DFT results

formula & symmetry & system & functional & remark & result \\
\hline
hexagonal ruthenium & P6$_3$/mmc, No. 194 & free-standing (10$\bar{1}$0) nanofilm (thickness 0.94 nm), 8 atomic layers thick, outermost Ru layer on each side 0.78 Å from the subsurface layer before relaxation & RPBE on rescaled r²SCAN geometries & this method missed its lab check on elements' work functions & workfunction ϕ 4.55 eV \\
NiSi & Pnma & free-standing 0.43 nm diameter [010] nanowire, 4 atoms per repeat, as Ni2Si2 & r²SCAN & this method missed its lab check on elements' work functions; counted from a Fermi level inside its gap & workfunction ϕ 4.75 eV \\
initially bare Cu(100), after adsorbing 11.8 I per nm² & - & 1.01 nm² cell & RPBE//r²SCAN+rVV10 & a rebuilt layer, which a real surface needn't reach; r2SCAN+rVV10 missed its lab check on level shifts & vacuum level relative to the Fermi level 5.54 eV; work function change upon surface modification 1.20 eV \\
ZrN & Fm-3m & free-standing 0.69 nm thick (100) film, 3 atomic layers & r²SCAN & this method missed its lab check on elements' work functions & workfunction ϕ 2.10 eV \\
overlayer of SiCl on the Si-terminated hexagonal MoSi$_2$(10$\bar{1}$1) surface & - & 1.07 nm² surface supercell & rev-vdW-DF2 & - & electron work function at a surface coverage of 8.4 nm⁻² 5.40 eV; Bader net charge per adsorbed species (mean) at 8.4/nm² -0.01 e; electron work function at a surface coverage of 9.4 nm⁻² 5.54 eV; Bader net charge per adsorbed species (mean) at 9.4/nm² -0.02 e; electron work function at a surface coverage of 10.3 nm⁻² 5.61 eV; Bader net charge per adsorbed species (mean) at 10.3/nm² -0.01 e \\
N/W(110) adlayer system with atomic N & - & 1.14 nm² surface supercell & rev-vdW-DF2 & the surface itself rearranges; a forced packing, past saturation & electron work function at a surface coverage of 16.7 nm⁻² 6.80 eV; Bader net charge per adsorbed species (mean) at 16.7/nm² -1.20 e \\
one K atom on free-standing graphene with a six-atom hole (one ring) whose 6 rim atoms each carry one F & - & where it lands, in a periodic sheet of 72 atoms & r²SCAN+rVV10 & - & work function of the atom-bearing side 2.30 eV \\
Al & Fm-3m & free-standing 0.95 nm diameter [111] nanowire, 31 atoms per repeat & PBEsol on rescaled r²SCAN geometries & this method missed its lab check on elements' work functions & workfunction ϕ 3.87 eV \\
atomic P adlayer on Si-terminated Mo$_5$Si$_3$(110) & - & 1.01 nm² surface supercell & rev-vdW-DF2 & lies above a mixture of thinner and denser layers in rev-vdW-DF2 & electron work function at a surface coverage of 9.9 nm⁻² 4.89 eV; Bader net charge per adsorbed species (mean) at 9.9/nm² -0.47 e \\
cubic cobalt & Fm$\bar{3}$m, No. 225 & free-standing (100) nanofilm (thickness 1.21 nm), 7 monolayers & GGA-PBEsol & this method missed its lab check on elements' work functions & workfunction ϕ 4.79 eV \\
initially bare CoSi2(111), ending in a Si-Co-Si trilayer, after adsorbing 3.6 F per nm² & - & surface unit cell of 1.10 nm² & r²SCAN+rVV10 & - & vacuum level relative to the Fermi level 5.87 eV; work function change upon surface modification 0.54 eV \\
Al$_3$Sc(111) slab with Al/Sc termination and an adsorbed layer of Al atoms & - & 1.16 nm² surface supercell & rev-vdW-DF2 & at best metastable in rev-vdW-DF2; lies above a mixture of thinner and denser layers in rev-vdW-DF2 & electron work function at a surface coverage of 15.5 nm⁻² 4.21 eV \\
one Co atom on free-standing graphene with a four-atom hole (one C and its three neighbours) & - & where it lands, in a periodic sheet of 68 atoms & r²SCAN+rVV10 & - & work function of the atom-bearing side 4.48 eV \\
Ir(211) slab with a CN adsorbate layer & - & 1.09 nm² surface supercell & rev-vdW-DF2 & the surface itself rearranges; may be far too high, as forms that rebuild the surface were set aside & electron work function at a surface coverage of 16.4 nm⁻² 9.55 eV; Bader net charge per adsorbed species (mean) at 16.4/nm² -0.33 e \\
pseudomorphic silver on aluminum (111) & - & 2 monolayers & r²SCAN+rVV10 & - & vacuum level relative to the Fermi level 4.65 eV; shortest adlayer–Al(substrate) interatomic distance, first adlayer 2.77 angstrom; top-layer spin magnetic moment per atom (Hirshfeld, absolute value) 0.00 Bohr magnetons; top-layer ε$_d$ relative to E$_F$ -4.47 eV \\
atomic H adsorbed on Al-terminated γ-TiAl(110) & - & 1.37 nm² surface supercell & rev-vdW-DF2 & - & electron work function at a surface coverage of 6.6 nm⁻² 3.94 eV; Bader net charge per adsorbed species (mean) at 6.6/nm² -0.84 e; electron work function at a surface coverage of 8.8 nm⁻² 3.82 eV; Bader net charge per adsorbed species (mean) at 8.8/nm² -0.85 e; electron work function at a surface coverage of 11.0 nm⁻² 4.58 eV; Bader net charge per adsorbed species (mean) at 11.0/nm² -0.82 e \\